{"compound": "SrZrSb2", "space_group": "R3m, rhombohedral", "method": "r2SCAN+rVV10", "heat of formation [eV/atom]": -0.96}
{"compound": "Ag6MnGeS8", "space_group": "F-43m, cubic", "method": "HSE06 hybrid DFT", "calculated band-gap energy [eV]": 0.00}
{"compound": "Ca2RuIrO6", "space_group": "C2/m, monoclinic", "method": "r2SCAN shifted to the HSE06 gap", "principal refractive index at 589 nm (9° from a)": 2.39, "index of refraction at 589 nm for light polarized almost perpendicular to the ac-plane": 3.17, "n (λ = 589 nm, E nearly ⊥ ab)": 3.39}
{"compound": "Y4SnPSe2", "space_group": "P2/m, monoclinic", "method": "r2SCAN+rVV10", "maximum ρλ over the transport axes [×10⁻¹⁶ Ω m²]": 27.3}
{"compound": "Co3Mn3Nb2O16", "space_group": "P1, triclinic", "method": "r2SCAN+U", "Js [T]": 0.46}
{"compound": "NaCe3GeS7", "space_group": "P6_3, hexagonal", "method": "r2SCAN meta-GGA", "splitting between the top valence band and the next same-spin band [eV]": 0.00, "absolute energy difference between the majority- and minority-spin VBMs [eV]": 1.18}
{"compound": "Ti2WGe2", "space_group": "P4/mbm, tetragonal", "method": "r2SCAN meta-GGA", "Fermi-level DOS including spin-orbit effects [per eV per atom]": 0.27}
{"compound": "FeRuIr2", "space_group": "I4/mmm", "method": "r2SCAN meta-GGA", "DOS at EF [per eV per atom]": 0.87}
{"compound": "FeSn2", "space_group": "Fddd, orthorhombic", "method": "r2SCAN meta-GGA", "shear modulus [GPa]": 36.8, "Young's modulus E [GPa]": 95.4, "negative ratio of transverse to axial strain": 0.29, "volumetric mass density [g/cm3]": 8.25, "hydrostatic bulk modulus [GPa]": 76.9, "Ranganathan–Ostoja-Starzewski anisotropy index": 0.23}
{"compound": "VF5", "space_group": "Pnma, orthorhombic", "method": "r2SCAN+rVV10", "average Bader volume per V atom [Å³]": 5.9, "average Bader volume per F atom [Å³]": 14.3}
{"compound": "C10H8Br2HgN2S2", "space_group": "C2/c, monoclinic", "method": "HSE06 hybrid DFT", "calculated lowest direct bandgap [eV]": 4.25, "calculated band gap with SOC [eV]": 4.20, "calculated direct gap Eg,dir with spin-orbit coupling included [eV]": 4.25}
{"compound": "SrLaIn", "space_group": "P6_3/mmc, hexagonal", "method": "r2SCAN meta-GGA", "heat of formation [eV/atom]": -0.50}
{"compound": "V4OF11", "space_group": "P1, triclinic", "method": "r2SCAN+U", "O-site Vzz [×10²¹ V/m²]": -0.72, "asymmetry parameter η of the O EFG tensor": 0.69, "unsigned quadrupole coupling constant (QCC) of O [MHz]": 0.444, "highest-frequency O NQR line [MHz]": 0.124}
{"compound": "Sr2CuZn6Al", "space_group": "R-3m, rhombohedral", "method": "r2SCAN meta-GGA", "V/N [Å³ per atom]": 20.5}
{"compound": "Mn2Rh5ZnB2", "space_group": "P4/mbm", "method": "r2SCAN meta-GGA", "average Bader volume per Mn atom [Å³]": 10.8, "average Bader volume per Rh atom [Å³]": 15.7, "average Bader volume per Zn atom [Å³]": 10.8, "average Bader volume per B atom [Å³]": 6.6}
{"compound": "Tl2AgLuCl6", "space_group": "P-1", "method": "r2SCAN+rVV10", "unsigned quadrupole coupling constant (QCC) of Lu [MHz]": 188, "highest-frequency Lu NQR line [MHz]": 40.1}
{"compound": "Sc3CoGa3", "space_group": "C2/m", "method": "r2SCAN meta-GGA", "average Bader volume per Sc atom [Å³]": 12.3, "average Bader volume per Co atom [Å³]": 17.9, "average Bader volume per Ga atom [Å³]": 24.3}
{"compound": "BaGa2H2", "space_group": "P-3m1", "method": "r2SCAN meta-GGA", "maximum ρλ over the transport axes [×10⁻¹⁶ Ω m²]": 218}
{"compound": "WO3", "space_group": "Im-3, cubic", "method": "HSE06 hybrid DFT", "calculated lowest direct bandgap [eV]": 2.07, "calculated band gap with SOC [eV]": 1.89, "calculated direct gap Eg,dir with spin-orbit coupling included [eV]": 1.89, "measured": "WO3 (P21/c): smallest direct gap 3.5 eV (direct optical gap, photoelectrochemical); WO3 (phase not stated): band gap 2.7 eV (indirect, approximate)"}
{"compound": "Pt2GaBi", "space_group": "P2_1/m, monoclinic", "method": "r2SCAN meta-GGA", "Pt 5d partial density of states at the Fermi level per eV per Pt atom": 0.31, "Ga 4s partial density of states at the Fermi level per eV per Ga atom": 0.091, "Ga 4p partial density of states at the Fermi level per eV per Ga atom": 0.27, "Bi 6s partial density of states at the Fermi level per eV per Bi atom": 0.067, "Bi 6p partial density of states at the Fermi level per eV per Bi atom": 0.50}
{"compound": "SrIrGe", "space_group": "P4/nmm, tetragonal", "method": "r2SCAN+rVV10", "volume-normalised absorption cross-section of a small spherical particle in water over 400–700 nm [μm²/μm³]": 20, "volume-normalised absorption cross-section of a small spherical particle in water over 700–1350 nm [μm²/μm³]": 9.1}
{"compound": "Mg3Pd2Ga", "space_group": "P4/mmm, tetragonal", "method": "r2SCAN meta-GGA", "spectral reflectance R(λ) at 450 nm [%]": 67, "spectral reflectance R(λ) at 550 nm [%]": 77, "spectral reflectance R(λ) at 633 nm [%]": 73, "spectral reflectance R(λ) at 650 nm [%]": 72}
{"compound": "C14H12CuN6NiO2", "space_group": "C2/c, monoclinic", "method": "r2SCAN+rVV10", "O 2p orbital occupancy per atom": 5.0, "oxygen 2p band centre (filled states only, valence band top at zero) [eV]": -4.27, "N 2p orbital occupancy per atom": 3.7, "nitrogen 2p band centre (filled states only, valence band top at zero) [eV]": -4.08, "H 1s orbital occupancy per atom": 0.6, "hydrogen 1s band centre (filled states only, valence band top at zero) [eV]": -6.46}
{"compound": "CsKPaF6", "space_group": "P-31c, trigonal", "method": "r2SCAN shifted to the HSE06 gap", "no(589 nm)": 1.42, "nc(589 nm)": 1.40}
{"compound": "orthorhombic Co2Si", "method": "r2SCAN meta-GGA", "bulk modulus B0 [GPa]": 237}
{"compound": "Nb5CrRu4", "space_group": "P4/mmm, tetragonal", "method": "r2SCAN meta-GGA", "interband ε2 at 0.5 eV": 95, "interband ε2 at 0.75 eV": 63, "interband ε2 at 1 eV": 48, "interband ε2 at 1.25 eV": 37, "interband ε2 at 1.5 eV": 34, "interband ε2 at 2 eV": 38}
{"compound": "CaSn3O(PO4)3", "space_group": "P2_1/m, monoclinic", "method": "r2SCAN meta-GGA", "DOS at EF [per eV per atom]": 0.051}
{"compound": "YRh2In5", "space_group": "Immm, orthorhombic", "method": "r2SCAN meta-GGA", "spectral reflectance R(λ) at 450 nm [%]": 51, "spectral reflectance R(λ) at 550 nm [%]": 56, "spectral reflectance R(λ) at 633 nm [%]": 57, "spectral reflectance R(λ) at 650 nm [%]": 56}
{"compound": "BaMn2C2", "space_group": "I4/mmm", "method": "r2SCAN meta-GGA", "interband ε2 at 3 eV": 6.9, "interband ε2 at 5 eV": 8.5}
{"compound": "Rb3InI4", "space_group": "Cmmm", "method": "r2SCAN+rVV10", "V/N [Å³ per atom]": 46.8}
{"compound": "NiAuGe2", "space_group": "P-3m1", "method": "r2SCAN meta-GGA", "width of the hyperbolic region [eV]": 0.00, "mean imaginary part of the interband dielectric function from 800 to 2500 nm": 40}
{"compound": "DyFe2SiC", "space_group": "Cmcm, orthorhombic", "method": "r2SCAN meta-GGA", "remark": "metallic, and in good metals electrons carry most of the heat", "Pugh's ductility index (B/G)": 1.71, "longitudinal elastic wave velocity (vl) [km s⁻¹]": 5.77, "transverse acoustic velocity [km s⁻¹]": 3.30, "average acoustic velocity [km s⁻¹]": 3.67, "characteristic Debye temperature Θ [K]": 459, "amorphous limit of the lattice thermal conductivity [W/(m·K)]": 1.2}